Compound & Case & Theory & Remark & Mo-N distance in the transition state (breaking bond) [Å] & Magnitude of the transition state's imaginary frequency (rigid slab) [cm-1] & Net Bader charge on the adsorbate in the transition state [e] & Zero-point correction to the forward barrier [eV] \\
\hline
the reaction Mo((CH3)3CN)2(N(CH3)2)2* → Mo((CH3)3CN)2(N(CH3)2)* + N(CH3)2* on Si-terminated tetragonal MoSi2(112) precovered with 4.8 CH3 per nm² & 1.65 nm² cell & rev-vdW-DF2 & the surface itself rearranges; the layer rearranges into a higher form than its reference, and a lower one may exist & 3.21 & 52 & -0.88 & 0.15 \\